Simulation summary

crystal  symmetry  case  functional  remark  result
PdRuYLa (110) surface  F4̄3m  9.9-Å-thick slab  DFT-r2SCAN  -  average nearest-neighbor distance 2.791 angstrom; film thickness (nucleus to nucleus) 7.817 angstrom; shortest nearest-neighbor distance 2.556 angstrom
Zn₂Pd₃Ti  P4/mmm  -  PET-OMat-S (machine-learned potential)  without LO-TO splitting  ω_max(Γ) 223 cm^-1
Rh4As4TeSe3  R3  -  DFT-PBEsol  -  aggregate compressional wave velocity V_P 5.599 km/s; speed of sound (shear waves, polycrystal) 3.207 km/s; elastic Debye temperature θ_D 405.9 K
Cu₁₂Ca  C2/m  -  DFT-PBEsol  -  near-Fermi-level density of states (DOS, window half-width ≈ 0.4 eV) 0.317 states/eV per atom